Computed values

compound & theory & remark & result \\
\hline
In0.625Al0.375As/Al0.25Ga0.75As0.5Sb0.5 on InP(001) & HSE06 with spin–orbit coupling & - & CBO (second layer − the first layer) 0.345 eV; VBO (first layer − the second layer) -0.434 eV; calculated energy gap of the first layer 1.15 eV; calculated energy gap of the second layer 1.06 eV \\
In$_{0.625}$Ga$_{0.375}$As$_{0.9375}$P$_{0.0625}$/Ga$_{0.375}$In$_{0.625}$P heterojunction grown on InP(001) & HSE06 with spin–orbit coupling & - & CBO (second layer − the first layer) 0.459 eV; VBO (first layer − the second layer) 0.279 eV; calculated energy gap of the first layer 0.595 eV; calculated energy gap of the second layer 1.33 eV \\
Si0.21875Ge0.78125/Si0.34375Ge0.65625 on Si0.5Ge0.5(001) & HSE06 with spin–orbit coupling & - & CBO (second layer − the first layer) -0.0477 eV; VBO (first layer − the second layer) 0.127 eV; calculated energy gap of the first layer 0.832 eV; calculated energy gap of the second layer 0.911 eV \\
gallium nitride/Ga$_{0.75}$In$_{0.25}$N heterojunction grown on GaN(0001) & HSE06 with spin–orbit coupling & - & CBO (second layer − the first layer) -0.660 eV; calculated energy gap of the first layer 3.22 eV; calculated energy gap of the second layer 2.30 eV \\
Sr$_{0.5}$Pb$_{0.5}$Hf$_{0.5}$Sn$_{0.5}$O$_3$/SrTi$_{0.5}$Hf$_{0.5}$O$_3$ heterojunction grown on Sr$_{0.5}$Pb$_{0.5}$Hf$_{0.5}$Sn$_{0.5}$O$_3$(001) & a dielectric-dependent hybrid with spin–orbit coupling & this method failed a lab check: barrier for electrons & CBO (second layer − the first layer) -0.650 eV \\
K0.5Na0.5SbO3/AgTaO3 on KTaO3(001) & a dielectric-dependent hybrid with spin–orbit coupling & this method failed a lab check: barrier for electrons & CBO (second layer − the first layer) 2.18 eV \\
In$_{0.3125}$Ga$_{0.6875}$As$_{0.75}$Sb$_{0.25}$/AlSb$_{0.4375}$As$_{0.5625}$ heterojunction grown on InP(001) & HSE06 with spin–orbit coupling & - & CBO (second layer − the first layer) 0.680 eV; VBO (first layer − the second layer) 0.378 eV; calculated energy gap of the first layer 0.495 eV; calculated energy gap of the second layer 1.55 eV \\
In0.5625Ga0.4375As/AlAs0.75Sb0.25 on InP(001) & HSE06 with spin–orbit coupling & - & CBO (second layer − the first layer) 0.712 eV; VBO (first layer − the second layer) 0.187 eV; calculated energy gap of the first layer 0.601 eV; calculated energy gap of the second layer 1.50 eV \\
Ge$_{0.90625}$Si$_{0.09375}$/GaSb$_{0.3125}$P$_{0.6875}$ heterojunction grown on GaAs(110) & HSE06 with spin–orbit coupling & this method failed a lab check: barrier for electrons & CBO (second layer − the first layer) 0.363 eV \\
Ga$_{0.5}$In$_{0.5}$As/Al$_{0.375}$Ga$_{0.625}$As$_{0.625}$Sb$_{0.375}$ heterojunction grown on InP(001) & HSE06 with spin–orbit coupling & - & CBO (second layer − the first layer) 0.713 eV; VBO (first layer − the second layer) -0.144 eV; calculated energy gap of the first layer 0.652 eV; calculated energy gap of the second layer 1.22 eV \\
sodium antimonate/Ba$_{0.5}$Sr$_{0.5}$Ti$_{0.25}$Ge$_{0.75}$O$_3$ heterojunction grown on SrTiO$_3$(001) & a dielectric-dependent hybrid with spin–orbit coupling & this method failed a lab check: barrier for electrons & CBO (second layer − the first layer) 1.44 eV \\
Ga$_{0.625}$In$_{0.375}$As/Al$_{0.5}$In$_{0.5}$P heterojunction grown on In$_{0.25}$Ga$_{0.75}$As(001) & HSE06 with spin–orbit coupling & - & CBO (second layer − the first layer) 0.526 eV; VBO (first layer − the second layer) 0.737 eV; calculated energy gap of the first layer 0.770 eV; calculated energy gap of the second layer 2.03 eV \\
Ga$_{0.5}$In$_{0.5}$As/Ga$_{0.5}$Al$_{0.5}$As heterojunction grown on AlAs(110) & HSE06 with spin–orbit coupling & - & CBO (second layer − the first layer) 0.677 eV; VBO (first layer − the second layer) 0.502 eV; calculated energy gap of the first layer 0.779 eV; calculated energy gap of the second layer 1.96 eV \\
Ga$_{0.75}$In$_{0.25}$N/In$_{0.375}$Al$_{0.1875}$Ga$_{0.4375}$N heterojunction grown on ZnO(0001) & HSE06 with spin–orbit coupling & - & CBO (second layer − the first layer) -0.102 eV; calculated energy gap of the first layer 2.29 eV; calculated energy gap of the second layer 2.21 eV \\
lead titanate/sodium antimonate heterojunction grown on Ca$_{0.5}$Pb$_{0.5}$Zr$_{0.5}$Ge$_{0.5}$O$_3$(001) & a dielectric-dependent hybrid with spin–orbit coupling & this method failed a lab check: barrier for electrons & CBO (second layer − the first layer) -1.16 eV \\
gallium arsenide/Al$_{0.875}$In$_{0.125}$As heterojunction grown on In$_{0.0625}$Ga$_{0.9375}$As(001) & HSE06 with spin–orbit coupling & - & CBO (second layer − the first layer) 0.205 eV; VBO (first layer − the second layer) 0.465 eV; calculated energy gap of the first layer 1.24 eV; calculated energy gap of the second layer 1.91 eV \\